First-principles data

oxygen vacancy with an added nitrogen atom near the interface of amorphous Al₂O₃ deposited on β-Ga₂O₃(-201), d_int = 0.7 Å (in a-Al₂O₃, from interface #2)
functional: HISS
remark: one site in one model; a metastable level in HSE06; the defect moves or rebonds away from this site; includes a wider rearrangement of the stack; the same calculation in HSE06 missed its lab check
(+3/+2) defect level above E_V of β-Ga₂O₃: 2.39 eV